Calculations on MgBe2As2 (P-3m1) (on the lattice of MgBe2P2) with CHGNet 0.3.0 (machine-learned potential) yield an incompressibility of 95 GPa.